Computed values

DFT-r2SCAN run on Ti_Cu substitutional defect at the Σ5(210)[001] STGB in fcc Cu, 0 K tensile test normal to the grain boundary with no lateral cell relaxation, one Ti atom for every 0.14 nm² of boundary, 30-site bicrystal model measuring 3.6 Å in its narrowest direction with a boundary every 12 Å, original gauge length for strain taken as the clean bicrystal's length finished: distance between the Cu-Ti neighbours that the load stretches most (at the highest stress) = 3.92 Å, R_void,max at the highest stress, to the nearest nuclear center = 2.3 Å, largest lateral relative displacement of neighbouring atom pairs at maximum stress = 0.9 Å